DFT results

[ωB97M-V//ωB97X-D3(BJ)] dissociative attachment process e + RuH2(CO)2 → H + RuH(CO)2⁻ in the gas phase (remark: not checked against measurements): thermodynamic threshold (T = 0 K) = 1.37 eV
[r²SCAN+rVV10] 4-atom Al nanocluster on the hydroxylated α-Al2O3(0001) surface carrying 15.3 bridging OH per nm², lowest form found, unreacted with the surface (remark: this method missed its lab check; may include a change of the surface itself): Eb/n relative to isolated adatoms (positive = attractive) = 0.99 eV, formation energy per metal atom (reference: bulk metal) = 1.43 eV, per-atom atomisation energy of the adsorbed cluster into gas-phase atoms, leaving the clean slab = 2.30 eV, energy required to break up into separate 2- and 2-atom clusters on the surface = 2.76 eV
[RPBE//rev-vdW-DF2] N-covered CoAl(110) surface with Al/Co termination (atomic N adlayer), 0.91 nm² cell (remark: not checked against measurements; the surface itself rearranges; lies above a mixture of thinner and denser layers in rev-vdW-DF2): average formation energy per adsorbed species at 8.8 per square nanometre, relative to N2 in the gas phase = 0.27 eV
[optB86b-vdW on r²SCAN geometries] TiC (titanium monocarbide) (#225), vacancy-mediated migration of Pt, on C's site, paired with a vacancy of C, rich limits set by the pure elements or spontaneous vacancies, ignoring other compounds (remark: the same calculation in r2SCAN missed its lab check; diffusion in real samples may be far faster): activation energy of diffusion with equilibrium vacancies, Ti-rich = 2.52 eV, activation energy of diffusion with equilibrium vacancies, C-rich = 3.39 eV